DFT results

tetragonal ordered CaPd2Sn0.5Si1.5 [P-4m2], As replacing Sn (AsSn), 1-in-4 replacement
functional: r²SCAN+rVV10
energy of substitution: -0.02 eV

LiZrPdAl [F-43m], Na substituting for Li, 1 in 8
functional: PET-OMAD-S (machine-learned potential)
energy of substitution: 1.57 eV

TaMo3S4Se4 [P1], As substituting for Se (site 3 of 4), 1 in 8
functional: r²SCAN+D3(BJ)
energy of substitution: 1.54 eV

CuAl2-type Ta2Ni, Sn replacing Ta (SnTa), 1-in-16 replacement
functional: BEEF-vdW
remark: doubtful: it includes the strain energy of another functional's geometry
energy of substitution: 0.51 eV

orthorhombic GeS2 [Fdd2], Fe replacing Ge (FeGe) (site 1 of 2), 1-in-12 replacement
functional: r2SCAN
remark: doubtful: it relaxed to a cell whose proportions differ from the given one's by over 8%
energy of substitution: 1.25 eV

langasite-type Ca3Al3Si2TaO14, Cd replacing Al (CdAl), 1-in-9 replacement
functional: r²SCAN+rVV10
remark: doubtful: the cell isn't fully relaxed
energy of substitution: 7.90 eV

B20 RuGe, Se replacing Ru (SeRu), 1-in-16 replacement
functional: r²SCAN+D3(BJ)
energy of substitution: 3.13 eV

β-Ge3N4 [P63/m], Au substituting for Ge, 1 in 18
functional: MS0
remark: doubtful: it includes the strain energy of another functional's geometry
energy of substitution: 7.03 eV

tetragonal Mn2CoAl [P4mm], Ni replacing Co (NiCo), 1-in-8 replacement
functional: PET-OMat-S (machine-learned potential)
energy of substitution: -0.10 eV

tetragonal AlAs [P42/mnm], Se replacing As (SeAs), 1-in-16 replacement
functional: r2SCAN
energy of substitution: 0.75 eV

trigonal In2Ga4As3Sb3 [P31m], S replacing As (SAs), 1-in-9 replacement
functional: HSE06
remark: doubtful: it includes the strain energy of another functional's geometry
energy of substitution: 0.46 eV

quadruple perovskite LaCr4Cu3O12, Cl replacing O (ClO), 1-in-24 replacement
functional: PBEsol
energy of substitution: 2.77 eV